{"compound": "Zr2WC", "space_group": "P63/mmc", "method": "PBEsol", "atomic volume [Å³ per atom]": 16.0}
{"compound": "Ga4SbP3As2", "space_group": "Cm", "system": "+2% biaxial strain in the (001) plane", "method": "GFN1-xTB (tight binding)", "atomic volume [Å³ per atom]": 24.2}